Formula  Case  Method  Remark  Result
wurtzite GaN with Mg on 4.17% of the cation sites and Ta on 2.08% of the cation sites  stress-free, one quasi-random Ga45Mg2TaN48 cell, lowest unconstrained path found for polarization reversal in 48 formula units  GGA-PBEsol  not checked against measurements  activation barrier for ferroelectric switching 107.3 meV per formula unit
6.25 cat% Y-doped polar orthorhombic HfO2 (Pca21) with charge-compensating vacancies on 1.56% of the oxygen sites and dopants sequentially filling neighboring cation layers perpendicular to the c axis  stress-free Hf30Y2O63 supercell, uniform polarization switching through the Pbcm phase, oxygen passing through the cation planes  HSE06 on r2SCAN+rVV10 geometries  not checked against measurements  activation barrier for ferroelectric switching 184.6 meV per formula unit
polar Pca2₁ phase of ZrO2 with 6.25 cat.% Sc and Cl on 3.12% of anion sites  unstressed, one Zr30Sc2O62Cl2 SQS, uniform polarization inversion, SA-type oxygen displacement across the cation planes, Pbcm structure on the path  r2SCAN+rVV10  not checked against measurements  activation barrier for ferroelectric switching 107.9 meV per formula unit; energy difference between the reversed and initial states at fixed dopant positions 1.9 meV per formula unit; c-axis spontaneous polarization, half the polarization change on switching 62.4 μC/cm2
wurtzite-structure AlN containing 8.33 at.% lithium and 8.33 at.% vanadium relative to total cations  zero stress, one Al40Li4V4N48 SQS supercell, coherent switching path through the planar layered-hexagonal structure  r2SCAN+rVV10  not checked against measurements; a structure has almost no gap, so the k-mesh may be too coarse  activation barrier for ferroelectric switching 83.4 meV per formula unit; energy difference between the reversed and initial states at fixed dopant positions -7.1 meV per formula unit